Formula	Case	Theory	Remark	Energy of the transition state less that on the clean surface, both relative to the gas [eV]
the reaction Al(CH3)3* → Al(CH3)2* + CH3* on Al/Ni-terminated NiAl(110) precovered with 1.2 acac per nm²	1.64 nm² cell, acac: acetylacetonate	RPBE//rev-vdW-DF2	the clean surface's cell may differ in width	0.06